Computed values

## ordered In0.5AlGa0.5O3 in R3, No. 146
SevenNet-l3i5 (machine-learned potential) results
θD^el: 648.7 K